Simulation summary

Crystal & Space group & Functional & Remark & Result \\
\hline
Li2Mg3Ti5O3N5F2 & P4/mmm & r2SCAN+rVV10 & - & magnetization M 0.0 μB/atom \\
NaSr11B4N12 & P4/mmm & DFT-r2SCAN & the magnetic order is undecided & magnetization M 0.0 μB/atom \\
KLaBe2Si2 & No. 164 & DFT-r2SCAN & - & G 35 GPa; Young's modulus E 85 GPa \\
ScGeSe3 & No. 162 & r2SCAN+rVV10 & - & ΔEf -1.1 eV per atom \\